Computed values

According to r²SCAN, Cs1 S6 Sn4 Tl3 (100) in #4 has a surface energy of 0.16 J/m2.
According to DD-RSH-CAM with spin-orbit coupling, BaSeO3 in Cc has a theoretical excess of the least direct gap over the band gap by DD-RSH-CAM of 0.00 eV.
At the AMSET, without screening, in r2SCAN with spin-orbit coupling level, diantimony tritelluride (Sb2Te3) in #12 (temperature: 600, carriers: electrons, doping: 19) shows a Seebeck coefficient with 10¹⁹ electrons per cm³ at 600 K by AMSET of -277 μV/K.
At the HSE level, Cu6 Hg1 Se8 Ti2 in #115 shows a theoretical band gap of 1.27 eV.
According to Boltzmann equation in PET-MAD, on a structure that the potential relaxed and DFT didn't, Ir3 K1 Pt2 Te10 Tl2 in #12 (temperature: 300) has a mean lattice thermal conductivity at 300 K by the Boltzmann equation in a learned potential of 0.93 W/(m K), a lattice thermal conductivity in its best direction at 300 K by the Boltzmann equation in a learned potential of 1.43 W/(m K), a lattice thermal conductivity in its worst direction at 300 K by the Boltzmann equation in a learned potential of 0.22 W/(m K), a ratio of the best direction's lattice thermal conductivity to the worst's at 300 K by the Boltzmann equation in a learned potential of 6.58, a mean lattice thermal conductivity with one isotope of each element at 300 K by the Boltzmann equation in a learned potential of 0.94 W/(m K) and a mean width of the phonons, as a share of their frequency, at 300 K by the Boltzmann equation in a learned potential of 2.37 %.
According to Boltzmann equation in r2SCAN+rVV10, Pb1 Te2 Zn1 in #160 (temperature: 300) has a mean lattice thermal conductivity at 300 K by the Boltzmann equation in r2SCAN of 1.77 W/(m K), a lattice thermal conductivity in its worst direction at 300 K by the Boltzmann equation in r2SCAN of 1.16 W/(m K), a ratio of the best direction's lattice thermal conductivity to the worst's at 300 K by the Boltzmann equation in r2SCAN of 1.79, a mean width of the phonons, as a share of their frequency, at 300 K by the Boltzmann equation in r2SCAN of 1.86 % and a share of the lattice thermal conductivity that is tunnelling between modes at 300 K by the Boltzmann equation in r2SCAN of 2.05 %.
According to DD-RSH-CAM with spin-orbit coupling, Cs1 K1 Sb1 in #62 has a theoretical excess of the least direct gap over the band gap by DD-RSH-CAM of 0.00 eV.
According to r2SCAN+rVV10, As23 B23 Ge1 Si1 in #8 has a formation energy of -0.09 eV/atom.
According to Boltzmann equation in PET-OMat, on a structure that the potential relaxed and DFT didn't, As4 Ca1 Gd2 Th1 in #15 (temperature: 300) has a mean lattice thermal conductivity at 300 K by the Boltzmann equation in a learned potential of 5.69 W/(m K), a lattice thermal conductivity in its best direction at 300 K by the Boltzmann equation in a learned potential of 6.80 W/(m K), a lattice thermal conductivity in its worst direction at 300 K by the Boltzmann equation in a learned potential of 5.05 W/(m K), a ratio of the best direction's lattice thermal conductivity to the worst's at 300 K by the Boltzmann equation in a learned potential of 1.35, a mean lattice thermal conductivity with one isotope of each element at 300 K by the Boltzmann equation in a learned potential of 5.74 W/(m K) and a mean width of the phonons, as a share of their frequency, at 300 K by the Boltzmann equation in a learned potential of 0.61 %.
At the ensemble Monte Carlo (on r2SCAN's valleys corrected by HSE06, with an input set by hand) level, lithium metathiogermanate (Li2GeS3) in #44 (bands: hse06, direction: fastest, kelvin: 300, field: 100, length: 50, deformation: 0.5) (remark: with an input chosen by hand, with couplings borrowed from higher states) shows a drift velocity of electrons at 100 kV/cm of 1.24 10⁷ cm/s, a mean energy of electrons at 100 kV/cm of 0.059 eV, a mean velocity of electrons over their first 50 nm at 100 kV/cm of 1.18 10⁷ cm/s and an electron mobility along the field by Monte Carlo of 190 cm²/(V s).
According to r2SCAN+rVV10, Br1 S1 Ti1 in #59 has a bulk modulus of 30 GPa.
At the r²SCAN level, Mg1 Ru1 S4 Ti1 in #74 shows a volume of 18.7 Å³/atom.
According to r²SCAN, CoZn2Al6 in I4/mmm (spin-orbit: if heavy) has a phonon-limited resistivity at 300 K along the best direction of 8.82 μΩ cm, a ratio of the highest to the lowest resistivity by direction of 1.40, a phonon-limited resistivity at 77 K by Ziman's formula in r2SCAN, with any correction for spin-orbit coupling of 1.05 μΩ cm, a rise of the phonon-limited resistivity with temperature at 300 K in r2SCAN, with any correction for spin-orbit coupling of 0.393 % per K, a Drude lifetime of the electrons at 300 K in r2SCAN, with any correction for spin-orbit coupling of 13.1 fs and a plasma energy in r2SCAN, with any correction for spin-orbit coupling of 6.20 eV.
According to r²SCAN, Al1 Cu6 Zn6 in #42 has a bulk modulus of 128 GPa.
According to Boltzmann equation in r2SCAN, Be2 O3 Zn1 in #36 (temperature: 300) has a mean lattice thermal conductivity in r2SCAN at 300 K of 32.1 W/(m K), a lattice thermal conductivity in its worst direction at 300 K by the Boltzmann equation in r2SCAN of 29.23 W/(m K), a ratio of the best direction's lattice thermal conductivity to the worst's at 300 K by the Boltzmann equation in r2SCAN of 1.17, a mean width of the phonons, as a share of their frequency, at 300 K by the Boltzmann equation in r2SCAN of 0.78 % and a share of the lattice thermal conductivity that is tunnelling between modes at 300 K by the Boltzmann equation in r2SCAN of 1.20 %.
According to Boltzmann equation in r2SCAN, Cu4 Ge2 Mg1 O8 Zn1 in #10 (temperature: 300) has a mean lattice thermal conductivity at 300 K by the Boltzmann equation in r2SCAN of 15.04 W/(m K), a lattice thermal conductivity in its worst direction at 300 K by the Boltzmann equation in r2SCAN of 10.79 W/(m K), a ratio of the best direction's lattice thermal conductivity to the worst's at 300 K by the Boltzmann equation in r2SCAN of 2.13, a mean width of the phonons, as a share of their frequency, at 300 K by the Boltzmann equation in r2SCAN of 1.59 % and a share of the lattice thermal conductivity that is tunnelling between modes at 300 K by the Boltzmann equation in r2SCAN of 2.77 %.